DFT results

At the r²SCAN+rVV10 level, D022 NbGa3(112)/hexagonal Ru(10-10), coincidence cell 3 shows a work of separation of 4.27 J/m², a shortest distance across of 2.42 Å and a contact potential of -0.546 eV.